First-principles data

[PBE] WTe2CrO12 [Pmm2] (remark: doubtful: the cell and its end members may not have kept one structure): formation energy referenced to the Pmm2 phases of W3CrO12 and Te3CrO12 = -10.96 meV/atom